Calculated properties

LaPSeS₃ in I4₁cd, #110; r2SCAN+rVV10; magnetic moment: 0.00 μB/atom
Mg₂PtSi in P6₃/mmc, #194; anisotropic Eliashberg theory in PBEsol; Tc obtained by solving the anisotropic Eliashberg equations: 0.0 K
CdSn₄Te₅ in P3m1, #156; HSE06 with spin-orbit coupling; ΔEg (smallest vertical gap minus band gap, HSE06 with SOC): 0.00 eV; HSE06 energy gap without minus with spin-orbit interaction: 0.17 eV
CaHg₂P₂ in P3̄m1, #164; r²SCAN; average volume per atom: 22.8 Å³ per atom